DFT results

At the LDA (VWN) level, the cesium rubidium hafnium chloride CsRbHfCl$_{6}$ in F$\bar{4}$3m (remark: doubtful: it includes the strain energy of another functional's geometry) shows an energy of mixing ΔE$_{mix}$ (reference states: Rb$_{2}$HfCl$_{6}$ and Cs$_{2}$HfCl$_{6}$, both in space group R$\bar{3}$) of 2.297 meV per atom.